Computed values

r2SCAN run on K5Sc3F14 [P4/mnc], (100) surface (remark: perhaps lowered by a distortion) finished: surface formation energy = 0.49 J/m²
the RPA on the volume (on r2SCAN's orbitals) run on Cd₃LiCsO₄ [Cm] finished: volume in the random-phase approximation = 15.94 Å3/atom
derived from DFT (r2SCAN) run on rock-salt YN finished: energy gap Eg of the r²SCAN calculation used as input to G₀W₀ = 0.57 eV
AFQMC on cohesion (with the RPA's size correction) run on chalcopyrite AlLiTe₂ finished: cohesive energy from auxiliary-field quantum Monte Carlo = 3.38 eV/atom, proportion of the cohesion energy arising from correlation effects = 36.6 %
r2SCAN run on GaCo₂Nd₂ [Immm] finished: enthalpy of formation = -0.22 eV/atom
diffusion Monte Carlo on cohesion (with LDA's fixed nodes, against r2SCAN) run on Sc₂MgS₄ thiospinel finished: diffusion Monte Carlo correction to the cohesive energy = -0.09 eV/atom
r2SCAN+rVV10 run on HAsO₃ [P-1] finished: total magnetic moment per atom = 0.00 μ_B/atom
the relaxation of a second structure type (r2SCAN) run on half-Heusler MgPtSb [F-43m] finished: DFT energy gap difference (PbFCl-type minus starting phase) = 0.00 eV, volume difference of the PbFCl-type polymorph relative to the original structure = -0.60 %
r2SCAN run on V₃Se₄ [C2/m], without spin polarization finished: computed E_gap = 0.00 eV
r2SCAN run on (110)-oriented Nb₂ScO₆ surface [P4₂/mnm] finished: work function Φ = 4.44 eV
r2SCAN run on Zr4Co4Si7 [I4/mmm], (100) surface, no spin finished: surface formation energy = 2.20 J/m²
HSE06 run on CuMg2InS4 [I-42m] finished: computed lowest direct bandgap = 2.44 eV, computed band gap with SOC = 2.43 eV